formula, case, method, remark, result
SiI4 adsorbed on Si-terminated hexagonal MoSi2(10-11), -, r²SCAN+rVV10//rev-vdW-DF2, the same calculation in rev-vdW-DF2 missed its lab check, "Ead (negative = bound) -0.74 eV; reaction energy to form it from the gases HI, SiH4 and H2 -3.50 eV"
iPrOH adsorbed on bare Cu(111), "adsorbed without dissociation, 1.14/nm²", r²SCAN+rVV10, this method missed its lab check, "energy of adsorption, negative when adsorption is favorable -0.71 eV"
SiMe3Cl adsorbed on amorphous Al2O3 with 7.2 OH per nm², "coverage 0.90 per nm², intact", RPA@PBEsol//r²SCAN+rVV10, "not checked against measurements; one small patch, and a learned potential made the glass; the surface is metastable, as it has a lower form; at best metastable, as a reacted form is lower in r2SCAN+rVV10", "energy of adsorption, negative when adsorption is favorable -0.45 eV"
thiophene adsorbed on bare RuAl(110), "adsorbed without dissociation, 1.00/nm²", r²SCAN+rVV10, "this method missed its lab check; at best metastable, as a reacted form is lower in r2SCAN+rVV10", "energy of adsorption, negative when adsorption is favorable -2.21 eV"
"Ta(NMe2)5 adsorbed on AlN(0001), with NH2 on three in four of the top Al atoms and NH3 on the rest", "coverage 1.00 per nm², intact", ωB97M-V//r²SCAN+rVV10, not checked against measurements; the slab has an unscreened polarization field, "energy of adsorption, negative when adsorption is favorable -0.94 eV"
H2/(2×1)-O/Mo(110) with half a monolayer of threefold-site O, "adsorbed without dissociation, 0.89/nm²", r²SCAN+rVV10, not checked against measurements, "energy of adsorption, negative when adsorption is favorable -0.11 eV"
"BuNH2 adsorbed on Si0.5Ge0.5(100)-(2×1), with one H on each dimer atom", "adsorbed without dissociation, 0.82/nm²", ωB97M-V//r²SCAN+rVV10, not checked against measurements; one random arrangement of the alloy, "energy of adsorption, negative when adsorption is favorable -0.49 eV"
cod adsorbed on Ru(0001), "cod: 1,5-cyclooctadiene", rev-vdW-DF2, this method missed its lab check, Ead (negative = bound) -2.36 eV; formation energy with CH4(g) and H2(g) as reference states 5.82 eV
"amorphous Si3N4 with 4.3 NH2 and 4.3 NH per nm², with adsorbed WCl5", "adsorbed without dissociation, 0.86/nm²", ωB97M-V//r²SCAN+rVV10, "not checked against measurements; one small patch, and a learned potential made the glass; the surface is metastable, as it has a lower form; a bond of the surface opens", "energy of adsorption, negative when adsorption is favorable -2.37 eV"
"hexafluoroacetylacetone (enol) adsorbed on Si(100)-(2×1), with one OH and one H on each dimer, and every OH on the same side of the row", "coverage 0.85 per nm², intact", HSE06-D3//r²SCAN+rVV10, "not checked against measurements; at best metastable, as a reacted form is lower in r2SCAN+rVV10", "energy of adsorption, negative when adsorption is favorable -0.59 eV"
CoCp(CO)2 adsorbed on α-cristobalite SiO2(101) with 2.4 OSiMe3 and 2.4 OH per nm², "adsorbed without dissociation, 0.61/nm²", rev-vdW-DF2//r²SCAN+rVV10, not checked against measurements; one of several forms of this termination, "energy of adsorption, negative when adsorption is favorable -0.48 eV"
"NH3 adsorbed on fluorinated monoclinic ZrO2(-111), with 18.0 F per nm²", "coverage 0.75 per nm², intact", RPBE-D3//r²SCAN+rVV10, "not checked against measurements; the surface is metastable, as it has a lower form; a bond of the surface opens", "energy of adsorption, negative when adsorption is favorable -1.07 eV"
clean NiAl(110) with adsorbed NF3, "adsorbed without dissociation, 1.08/nm²", vdW-DF2, "the same calculation in r2SCAN+rVV10 missed its lab check; at best metastable, as a reacted form is lower in r2SCAN+rVV10", "energy of adsorption, negative when adsorption is favorable -0.14 eV"
CH3CH2CH3 adsorbed on the Si-terminated TiSi(210) surface (b < c < a), -, r²SCAN+rVV10//rev-vdW-DF2, the same calculation in rev-vdW-DF2 missed its lab check, Ead (negative = bound) -0.47 eV; formation energy with CH4(g) and H2(g) as reference states 1.04 eV
"B2H6 adsorbed on W(110), with half a layer of O in threefold hollows (2×1)", "coverage 0.88 per nm², intact", RPBE, "not checked against measurements; at best metastable, as a reacted form is lower in r2SCAN+rVV10", "energy of adsorption, negative when adsorption is favorable -0.03 eV"
Rh(acac)3* on Rh(111) with 10.2 Si* per nm², "1.57 nm² cell, acac: acetylacetonate", optB88-vdW//rev-vdW-DF2, the same calculation in rev-vdW-DF2 missed its lab check on clean surfaces, "Ead (negative = bound) -2.14 eV; change in adsorbate binding energy from the clean surface (positive = weakened, negative = strengthened) 0.38 eV"
"SiMe3Cl adsorbed on hydroxylated wurtzite ZnO(0001), with 5.6 bridging OH per nm²", "coverage 0.92 per nm², intact", rev-vdW-DF2//r²SCAN+rVV10, "not checked against measurements; the slab has an unscreened polarization field; at best metastable, as a reacted form is lower in r2SCAN+rVV10", "energy of adsorption, negative when adsorption is favorable -0.47 eV"
NH3 adsorbed on the bare (110) facet of Nb, "adsorbed without dissociation, 0.81/nm²", vdW-DF2, the same calculation in r2SCAN+rVV10 missed its lab check, "energy of adsorption, negative when adsorption is favorable -0.79 eV"
CH3 adsorbed on Ir(111) already carrying 13.6 F adatoms per square nanometre, surface cell area 1.03 nm², r²SCAN+rVV10//rev-vdW-DF2, the same calculation in rev-vdW-DF2 missed its lab check on clean surfaces, "Ead (negative = bound) -2.49 eV; change in adsorbate binding energy from the clean surface (positive = weakened, negative = strengthened) -0.33 eV"
"Hf(NEtMe)4 adsorbed on hydroxylated monoclinic HfO2(-111), with 2.3 terminal OH and 2.3 bridging OH per nm²", "adsorbed without dissociation, 0.76/nm²", r²SCAN+rVV10, not checked against measurements, "energy of adsorption, negative when adsorption is favorable -2.51 eV"
NH2 on 4H-SiC(0001) terminated by one H atom per surface Si atom, "adsorbed without dissociation, 1.02/nm²", rev-vdW-DF2//r²SCAN+rVV10, "not checked against measurements; at best metastable, as a reacted form is lower in r2SCAN+rVV10", "energy of adsorption, negative when adsorption is favorable -0.14 eV"
TiCl4 on fluorinated cubic bixbyite Y2O3(111) with F_br at 3.1 nm⁻², "adsorbed without dissociation, 0.52/nm²", RPA+rSE@PBEsol//r²SCAN+rVV10, "not checked against measurements; partly dissociated, with a bond stretched by over 18%; a bond of the surface opens", "energy of adsorption, negative when adsorption is favorable -2.88 eV"
"HfCl4 on the Ge(100)-(2×1):H surface, one H on every dimer atom", "adsorbed without dissociation, 0.78/nm²", r²SCAN+rVV10, not checked against measurements, "energy of adsorption, negative when adsorption is favorable -0.56 eV"
"AlMe3 adsorbed on a free monolayer of MoS2, with one top S in 16 missing", "adsorbed without dissociation, 0.72/nm²", r²SCAN+rVV10 in VASP, "not checked against measurements; counts from the monomer, though the vapour can be largely dimers", "energy of adsorption, negative when adsorption is favorable -0.66 eV"